Calculated properties

crystal & case & theory & remark & shortest tin–selenium distance for 5-coordinate tin [Å] & maximum Sn-Se distance for Sn with 5 neighbors [Å] \\
\hline
2D SnSe (monolayer, SnS prototype) & strained by +4% along armchair and clamped along zigzag, atoms relaxed from a polar structure & r2SCAN+rVV10 & not checked against measurements & 2.70 & 3.50 \\